{"formula": "monoclinic HfO2", "sg": "P21/c", "case": "interstitial Co, charge +3, spin 1, about Ci symmetry, nucleus: Co with 4 O at 1.82 to 1.84 Å and 2 Hf at 2.59 Å, part of the defect and with the most spin", "xc": "DD-PBE0 on HSE06 geometries", "remark": "not checked against measurements", "⁵⁹Co NQCC [MHz]": -87.3}
{"formula": "diamond cubic Si", "sg": "Fd-3m", "case": "B on Si's site next to interstitial Co, charge 0, spin 1, about C3v symmetry, nucleus: Co with 1 B at 2.17 Å and 9 Si at 2.44 to 2.79 Å, part of the defect and with the most spin", "xc": "r²SCAN on HSE06 geometries", "remark": "not checked against measurements", "⁵⁹Co NQCC [MHz]": -10.6}
{"formula": "wurtzite gallium mononitride", "case": "cobalt interstitial, charge +1, spin 1, about C3v symmetry, nucleus: Co with 6 N at 2.13 to 2.41 Å and 6 Ga at 2.26 to 2.56 Å, part of the defect and with the most spin", "xc": "PBEsol on HSE06 geometries", "remark": "not checked against measurements", "⁵⁹Co NQCC [MHz]": -15.9}